Calculated properties

crystal, symmetry, method, CIELAB lightness, colour parameter a*, color parameter b*, C* value in CIELAB color space
MgPd3B, "Cm, No. 8", r2SCAN, 75, 3, 0.00, 3
SrSn4Se8, "R-3m, No. 166", r²SCAN+rVV10, 59, -1, -4, 4